First-principles data

When Mg₆ZnO₇ (space group R3̄m) (+2.4% equibiaxial strain in (0001), other strain components zero) is calculated with rigid-ion Morse (force field), the ΔE vs. the undeformed cell is 13.16 meV/atom and the average of the two in-plane principal stresses (tension taken as positive) is 8.764 GPa.